Formula	Symmetry	Theory	Result	experimental value
CaMn(CO3)2	R-3	r²SCAN+U	computed least direct gap 4.54 eV	-
LiBa2ScSi2	P-4m2	r2SCAN	formation energy -0.53 eV/atom	-
V15N16	P-6m2	r2SCAN	formation energy -1.26 eV/atom	-
iridium indium telluride (Ir$_3$In$_6$Te)	Fmm2	r2SCAN	bulk modulus 116 GPa	-
Ti6GaC5Sb	P-6m2	r2SCAN	elongation of the equilibrium shape 1; share of the equilibrium shape on its main form of face 87 %; mean surface energy of the equilibrium shape 0.54 J/m²	-
rhodium molybdenum oxide (Rh$_2$Mo$_3$O$_{12}$)	Pbcn	r2SCAN	volume 16.2 Å³/atom	-
tantalum thallium telluride (Ta$_4$TlTe$_2$)	I4/mmm	r2SCAN	formation energy -0.18 eV/atom	-
Ca$_3$B$_2$N$_4$	I2$_1$3	HSE06	formation energy -1.07 eV/atom	Ca3B2N4 (phase not stated): formation enthalpy -1062.1 kJ/mol (298 K, oxide melt solution calorimetry)